compound, symmetry, system, method, remark, result
delta-Al3Ni2, -, "substitutional Sb on the Al site (Sb_Al) (6-fold site), 1 in 18", DFT (LDA), -, density of states within about 0.4 eV of the Fermi level 0.268 states/eV per atom
tetragonal NbPd14Au, P4/mmm, "neutral antisite Au on the Pd sublattice (Au_Pd) (site 2 of 5), 32-atom cell", optB88-vdW, -, density of states within about 0.4 eV of the Fermi level 1.051 states/eV per atom
inverse Heusler Mn2RuSn, F-43m, "Ga substituting for Sn, 1 in 8", DFT-PBEsol, doubtful, density of states within about 0.4 eV of the Fermi level 0.683 states/eV per atom; spin polarisation near the Fermi level 56.45 %; net spin moment of the cell 15.05 μB; largest spin moment on one atom 3.275 μB
A15 W3Si, Pm-3n, -, HISS, -, density of states within about 0.4 eV of the Fermi level 0.338 states/eV per atom
tetragonal Hf5Te4, I4/m, "substitutional W on the Hf site (W_Hf) (13-fold site), 1 in 15", r2SCAN+rVV10+SOC, -, density of states within about 0.4 eV of the Fermi level 0.491 states/eV per atom
rhombohedral Hf5Ti2C3N4, R3m, "substitutional Zr on the Hf site (Zr_Hf) (site 5 of 5), 20% Zr", DFT-HSE06, -, density of states within about 0.4 eV of the Fermi level 0.222 states/eV per atom
Ti2CoNiSi2, Pmc21, "neutral Ni-on-Ti antisite (next to 4 Co, 2 Ni and 5 Si), 24-atom cell", r2SCAN+rVV10, "doubtful: the average over energy may be far from the value at the Fermi level itself, and can even change the other way", density of states within about 0.4 eV of the Fermi level 0.715 states/eV per atom
monoclinic Mg6RhAg, C2/m, -, DFT-PBEsol, -, density of states within about 0.4 eV of the Fermi level 0.341 states/eV per atom
trigonal NbW2S3Se3, P3m1, "neutral Se-site vacancy (V_Se) (site 1 of 3), 36-atom cell", DFT-HSE06, -, density of states within about 0.4 eV of the Fermi level 0.106 states/eV per atom
tetragonal AmOCl, P4/nmm, "substitutional I on the Cl site (I_Cl), 1 in 8", OFR2, doubtful, density of states within about 0.4 eV of the Fermi level 1.327 states/eV per atom; spin polarisation near the Fermi level 100 %
Hf2Zr2S7Te, Pm, "Se substituting for S (site 3 of 7), 1 in 14", BEEF-vdW, -, density of states within about 0.4 eV of the Fermi level 0.162 states/eV per atom
hexagonal Ti4C2GeSn, P-6m2, -, DFT (LDA), -, density of states within about 0.4 eV of the Fermi level 0.450 states/eV per atom
rhombohedral InGa2BAs4, R3m, "substitutional Zn on the In site (Zn_In), 1 in 4", DFT-PBEsol, -, density of states within about 0.4 eV of the Fermi level 0.109 states/eV per atom
tetragonal Fe2CoAl4, I4/mmm, -, N12, "doubtful: the average over energy may be far from the value at the Fermi level itself, and can even change the other way", density of states within about 0.4 eV of the Fermi level 0.731 states/eV per atom
rhombohedral Ba3Ag2, R-3, -, DFT-PBEsol, -, density of states within about 0.4 eV of the Fermi level 0.975 states/eV per atom
cubic Ca3Ru4Ga4, I-43m, "neutral antisite Ca on the Ru sublattice (Ca_Ru), 33-atom cell", optB88-vdW, -, density of states within about 0.4 eV of the Fermi level 0.616 states/eV per atom